DFT results

| formula | case | functional | remark | result |
|---|---|---|---|---|
| (2×1) oxygen-covered Mo(110) surface (½ ML in threefold sites) | reaction Ru(dmbd)(CO)3 → C9H9O3Ru* + H* (by C-H scission, on the surface's metal atoms; Ru(dmbd)(CO)3 = tricarbonyl(2,3-dimethylbutadiene)ruthenium), supercell area of 1.12 nm² | rev-vdW-DF2//r2SCAN+rVV10 | not checked against measurements | adsorbed-product state energy with respect to the isolated reactants -0.51 eV |
| the reaction Ir(C2H4)2(Cp)* → Ir(C2H4)(Cp)* + C2H4* on Ir(111) | - | rev-vdW-DF2 | this method puts whole depositions too far uphill | energy of reaction with all species adsorbed separately -2.59 eV |